Computed values

Crystal, Symmetry, Case, Theory, Volume [Å³ per atom]
Nb3GaN, Cmcm, +1.6% biaxial strain in the (001) plane, PBEsol, 14.5